DFT results

Compound & Symmetry & Case & Functional & Remark & Result \\
\hline
cyclic CH(SiCl$_2$)CHCHCHCH adsorbed on Si-terminated Mo$_3$Si(110) & - & - & rev-vdW-DF2 & - & nearest-neighbour Si_ads–Mo_surf distance 2.53 Å; nearest-neighbour C_ads–Mo_surf distance 2.20 Å; nearest-neighbour C_ads–Si_surf distance 1.97 Å; internal Cl-Si bond length of the adsorbate 2.12 Å; internal Si-C bond length of the adsorbate 1.91 Å; longest C–C bond in the adsorbed species 1.55 Å \\
P at the (11$\bar{2}$3)[1$\bar{1}$00] symmetric tilt grain boundary in hcp Ru & - & occupying Ru lattice sites, 1.21 solutes per nm² & LAK + Landauer transport & the same calculation in r2SCAN missed its lab check on pure metals' clean boundaries; may not be converged & solute contribution to the specific grain boundary resistance 0.029 fΩ m²; resistance–area product (RA) 0.685 fΩ m²; 1 − T̄ (T̄ = mean electron transmission probability) 54.5 %; Landauer conductance per unit area 0.7955 ×10¹⁵ S/m² \\
Hf3P & P42/n & - & r2SCAN+rVV10//rev-vdW-DF2 & not checked against measurements & harmonic formation enthalpy at 298 K relative to solid Hf and black P -0.883 eV atom⁻¹ \\
low-density a-InGaZnO$_4$ model with ρ = 5.53 g·cm⁻³ & - & Zn atom (neighbours O at 1.93, 1.94, 1.94 and 2.05 Å; nearest metal Zn at 3.06 Å), undefected host, quenched structure no. 5 & r²SCAN & not checked against measurements; a learned potential made the glass & initial-state Zn 1s binding energy relative to the average for zinc in the defect-free film -0.21 eV \\
amorphous In_2Ga_2Zn_1O_x & - & - & r²SCAN & a learned potential made the glass & high-frequency dielectric constant 3.99; density 5.88 g/cm³ \\
Y-doped rocksalt AlN with 33.3% of the cation sites substituted & - & σ = 0, single SQS configuration, Al$_{32}$Y$_{16}$N$_{48}$ & r2SCAN+rVV10 & - & ECN(Al) 4.7; mean Al bond length 2.006 Å; ECN(Y) 5.4; mean Y bond length 2.327 Å; ECN(N) 4.3; mean N bond length 2.070 Å \\
interstitial Cl in amorphous In-Zn oxide (In:Zn = 2:1) & - & at a site where it rests at charge -1 as a chloride ion, with Cl bonded to Zn at 2.21 Å, In at 2.80 Å, Fermi level at the conduction band minimum, against ½Cl2 & HSE & a learned potential made the glass; not checked against measurements; one site in one model; includes a lasting rearrangement of the glass & E$_{form}$, charge state -1 -0.34 eV \\
SiO$_2$(101) (α-cristobalite, single SiOH: 4.9 nm⁻²) & - & C atom (in C2H7AlN; bonded to 3 H and C) of the adsorbed product of the step O-AlEt2* + NH3 → O-AlEt(NH2)* + C2H6 (earlier: AlEt3 monomer binds at O-H and loses Et as C2H6), adsorption density 0.61 nm⁻² & r2SCAN ΔSCF on r2SCAN+rVV10 geometries & not checked against measurements; the product may have lower forms & C 1s binding energy shift relative to C bonded to 3 H and C in gas-phase AlEt3 -0.60 eV; initial-state part of the C 1s shift (relative to C bonded to 3 H and C in gaseous AlEt3) -0.01 eV; final-state (screening) part of the C 1s shift (relative to C bonded to 3 H and C in gaseous AlEt3) -0.59 eV \\
interstitial H in amorphous In-Zn oxide (In:Zn = 1:3) & - & 153-atom sample no. 4 & r²SCAN & a learned potential made the glass; not checked against measurements; the RPA puts such levels lower in energy; the trap may ionise in a larger cell & CTL (+1/-1) depth from the CBM, most stable site at each charge -1.13 eV \\
the reaction NH3* + F* → NH2* + HF* on Mo(111) & - & - & RPBE//rev-vdW-DF2 & a lower minimum lies just before the saddle & activation energy E$_a$ (reference: reactants adsorbed separately) 1.13 eV \\
CH2N(C)CHC adsorbed on Ni-terminated δ-Ni2Si(100) (axes b < a < c) & - & - & r2SCAN+rVV10//rev-vdW-DF2 & the same calculation in rev-vdW-DF2 missed its lab check & E$_f$ [CH$_4$(g)/NH$_3$(g)/H$_2$(g) reference] 7.72 eV \\
a-TiO$_2$ (4.1 OH/nm²) & - & reaction Hf(OtBu)4 → Hf(OtBu)3* + OtBu* (Hf(OtBu)4 = tetrakis(tert-butoxo)hafnium), surface cell area 1.46 nm², p = 10 Pa & transition-state theory on r2SCAN+rVV10 & this method missed its lab check on sticking probabilities; crowded by its periodic images; one patch of a glass that a learned potential made; the product can fall back, so it assumes a further step that takes 1 s; the product is barely a minimum & log10 of the net turnover frequency in s⁻¹ at 150 °C, neglecting competing reactions -4.2; log10 of the net turnover frequency in s⁻¹ at 250 °C, neglecting competing reactions -3.2; log10 of the net turnover frequency in s⁻¹ at 350 °C, neglecting competing reactions -2.6; log10 of the net turnover frequency in s⁻¹ at 450 °C, neglecting competing reactions -3.6 \\
otherwise clean GaN(11-20) & - & reaction H2(g) + C2H5* → H* + C2H6(g) (exchange with a surface group; the molecule's H atom bonds to the surface group's C atom, and the rest of the molecule stays on the surface) at a surface Ga atom, a neighbouring N bears H, 1.14 nm² cell & r2SCAN+rVV10 & not checked against measurements & adsorption energy before reaction (negative if bound) -0.14 eV; reaction energy after desorption of the gaseous product, relative to the separated reactants -0.06 eV; E$_{rxn}$ with the gaseous product still adsorbed, relative to the separated reactants -0.45 eV; desorption energy of the gaseous product 0.39 eV \\
zinc blende AlSb & - & Si dopant on a Sb site (SiSb), [defect] = 1×10²⁰ cm⁻³, q = -1, ignoring scattering from mobile carriers & HSE06 (partly with r2SCAN force constants) + T-matrix and Boltzmann transport & the same calculation in r2SCAN missed its lab check on dopants that give free carriers; the defect's scattering is probably a little low & κ$_L$ (300 K, boundary MFP 20 nm) 5.03 W/(m·K); κ$_L$ (300 K, boundary MFP 100 nm) 11.0 W/(m·K); κ$_L$ (300 K, boundary MFP 1000 nm) 21.7 W/(m·K) \\
reaction VO(OH)$_3$(g) → VO(OH)$_2$(g) + OH(g) & - & - & PBE0-D3(BJ)//ωB97X-D3(BJ) & not checked against measurements & energy required to break the bond at T = 0 K 3.91 eV \\
monoclinic ZrO$_2$ & P2$_1$/c & Te dopant on an O site (TeO), on O bonded to 3 Zr at 2.09 Å on average, magnetization 1 μB per cell at charge +1 and 0 μB per cell at charge 0 & r²SCAN & it has rearranged away from the named sites; one charge is never the lowest (negative U); the host also self-traps holes; such energies were too low in their lab check & E$_{em}$ for hole capture at q = 0 (vertical, if radiative) 1.10 eV; vertical optical ionization energy, hole to the valence band, initial charge state +1 2.99 eV \\
hydroxylated α-Al2O3(0001), with 15.3 bridging OH per nm² & - & loss peak (mostly the O-H stretch of OH bonded to two Al; the lower in wavenumber of 2 such) in the infrared difference spectrum (after less before, reacting groups only, field normal to the surface, 20 cm-1 line width) of the step O-H* + SiMe3Cl → O-SiMe3* + HCl, 1.4 nm² cell & r2SCAN+rVV10 & such values missed their lab check in r2SCAN+rVV10; the product may have lower forms & band position (harmonic approximation) 3806 cm-1 \\
monoclinic HfO$_2$ ($\bar{1}$11) surface after fluorination (18.3 × 10¹⁴ F atoms/cm²) & - & surface O atom (bonded to 3 Hf; 4.7 Å below the adsorbate-free surface's top heavy atom; one of 3 alike) beside intact adsorbed aniline, adsorption density 0.76 nm⁻² & r2SCAN on r2SCAN+rVV10 geometries & the surface is metastable, as it has a lower form; a bond of the surface opens & atoms-in-molecules (AIM) charge on O in the ground state -1.27 e; net Bader charge of the core-ionized oxygen atom, core-hole charge included -0.77 e; max–min spread in initial-state O 1s chemical shifts among like atoms 0.24 eV \\
Si3N4 on the polar faces of Al0.25Ga0.75N & - & Si atom (bonded to 4 N at 1.70 to 1.80 Å; 1.8 Å from the defect's centre; 2.6 Å into the amorphous Si3N4 from the interface at the metal face (0001) of Al0.25Ga0.75N) at an N dangling bond (backed by two Si) (charge -1; 3.2 Å into the amorphous Si3N4 from the interface at the metal face (0001) of Al0.25Ga0.75N) in a stack & HSE06 ΔSCF & atoms' shifts narrowly missed their lab check; one small model of the interface; the defect has rebonded away from its first site; the frozen core made Si's shifts 12% too large in test molecules & Si 2p binding energy shift relative to the average inside the defect-free amorphous Si$_3$N$_4$ -0.70 eV \\
Sb-doped Si (Fd-3m, 7.7×10²⁰ cm⁻³, 1.56 at.% substitutional Sb) & - & regularly spaced neutral dopants, constrained to the pristine r2SCAN cell, no SO coupling & LAK on r2SCAN geometries & not checked against measurements & Fermi energy measured from the bottom of the conduction band in the dopant-free host with as many added electrons and a uniform neutralizing background 0.233 eV \\
HF-induced splitting of ScF$_2$(H$_2$O)-OSc(OH)$_2$(H$_2$O) (Sc$_2$O$_3$ model cluster) at its Sc–O bond under aqueous conditions & - & 3 additional explicit waters, etchant concentration 1 mol/L, via initial coordination of the entering group to the metal & ωB97M-V/SMD//B3LYP-D4 & this method missed its lab check; in ωB97M-V/SMD it lies below a neighboring minimum, so is no barrier from that side; includes the metal's uptake of water; the metal may hold too few waters; forms with a further bridge, which can be much lower, were left out & ΔG$_{TS2}$ relative to the free reactants (Sc-O breaking, T = 25 °C) -74.4 kJ/mol \\
an isolated pair of neutral Zn and Re atoms & - & lowest electronic state found, relative to the separate atoms & scalar-relativistic r2SCAN & not checked against measurements; lacks spin-orbit coupling, which matters here & potential energy of interaction with the atoms 1.6 Å apart 11.48 eV; potential energy of interaction with the atoms 1.8 Å apart 4.744 eV; potential energy of interaction with the atoms 2 Å apart 1.672 eV; potential energy of interaction with the atoms 2.2 Å apart 0.371 eV; potential energy of interaction with the atoms 2.4 Å apart -0.026 eV; potential energy of interaction with the atoms 2.6 Å apart -0.187 eV \\
N2O adsorbed on bare bixbyite In2O3(111) & - & coverage 0.56 per nm², intact & RPBE-D3//r2SCAN+rVV10 & - & energy of adsorption, negative when adsorption is favorable -0.34 eV \\
Si dangling bond backed by two O and one Si near the SiO$_2$/Si(110) interface & - & 1.4 Å into the amorphous SiO2 from interface 1, total charge 0, reaction: Si-H + HF → Si-F + H2 & HISS & one path at one site in one model; the products have a lower arrangement; not checked against measurements & FS energy vs. lone neutral passivated center and HF(g) -0.85 eV \\
zircon-type ZrSiO$_4$ & - & interstitial Ar (Ar$_{i}$), growth conditions chosen to minimise the dopant's formation energy, Ar chemical potential 0 eV referenced to the element & r2SCAN with HSE06 band edges & a lower state may be missing; not checked against measurements & energy of formation for net charge +1 with the electron chemical potential at the VBM 6.24 eV; energy of formation for net charge 0 with the electron chemical potential at the VBM 7.51 eV; formation energy with the Fermi level at midgap 7.51 eV \\
gas-phase protolysis CoCp2 + CH3OH → Co(CH3O)Cp + CpH & - & - & PBE0-D3(BJ)//ωB97X-D3(BJ) & the same calculation in ωB97M-V missed its lab check on activation energies & enthalpy of the doublet transition state relative to the separated reactants at 298 K 89.4 kJ/mol \\
a regular Hf-O bond near the interface of amorphous HfO2 on amorphous InGa3Zn2O8 & - & 1.6 Å into the amorphous HfO2 from interface 2, total charge 0, reaction: Hf-O + HF → Hf-F + H-O & HISS & one path at one site in one model; a doubtful saddle; no saddle lies above both ends; more than one step, with one saddle converged; not checked against measurements & activation energy for the reverse reaction, E$_a$,r 1.22 eV \\
gas-phase protolysis Ir(C2H4)2Cp + HCOOH → Ir(C2H4)2(HCOO) + CpH & - & - & transition-state theory with Eckart tunneling on ωB97M-V//ωB97X-D3(BJ) & this method missed its lab check on rates & common logarithm of the limiting high-pressure reaction probability per collision at 100 °C -22.9; common logarithm of the limiting high-pressure reaction probability per collision at 200 °C -19.4; common logarithm of the limiting high-pressure reaction probability per collision at 300 °C -17.1; common logarithm of the limiting high-pressure reaction probability per collision at 400 °C -15.4 \\
Ga-Zn-O in the amorphous phase (Ga:Zn at. ratio 5:1) & - & Ga atom (neighbours O at 1.82, 1.90, 1.91 and 1.92 Å; nearest metal Ga at 3.04 Å; 1.59 Å from the defect) at an O vacancy (charge +1; the missing O was bonded to 3 Ga; nearest metals Ga at 1.6 Å, Ga at 2.0 Å, Ga at 2.1 Å, Zn at 3.1 Å and Ga at 3.1 Å) & LAK on r2SCAN geometries & not checked against measurements; a learned potential made the glass; the isotropic part lacks core polarization; this form is never the stable one in HSE06 & ⁶⁹Ga isotropic hyperfine coupling constant 99.0 MHz; smallest-magnitude principal value of the ⁶⁹Ga hyperfine tensor 87.0 MHz; principal ⁶⁹Ga HFCC (middle in magnitude) 89.0 MHz; largest-magnitude ⁶⁹Ga A-tensor principal component 120 MHz \\
H-covered InP(001)-2×2 & - & reaction Al(CH3)3(g) + H* → Al(CH3)2* + CH4(g) (exchange with a surface group; the molecule's C atom bonds to the surface group's H atom, and the rest of the molecule stays on the surface) at a surface P atom, one hydrogen atom per dimer, 1.39 nm² surface cell & transition-state theory on RPBE//r2SCAN+rVV10 & not checked against measurements & log10(rate/s⁻¹) per free site from the gas at 1 Torr, 400 °C -3.8; log10(rate/s⁻¹) per free site from the gas at 1 Torr, 550 °C -3.0; log10(rate/s⁻¹) per free site from the gas at 1 Torr, 700 °C -2.4 \\
C & Fd-3m & Cl on C's site, charge 0, spin 3/2, about C2v symmetry, nucleus: C with 4 C at 1.52 to 1.55 Å, 2.29 Å from the atom with the most spin, mean of 4 alike & r2SCAN on HSE06 geometries & the ground state is unsure & atomic spin population (Voronoi partitioning) 0.028 electrons \\
gas-phase reaction TeH(OEt) → TeH2 + MeCHO & - & - & PBE0-D3(BJ) & not checked against measurements & enthalpy of activation at 298 K (one step) 237.3 kJ/mol; entropy of activation at 298 K and 1 bar (one step) -4 J/(mol K) \\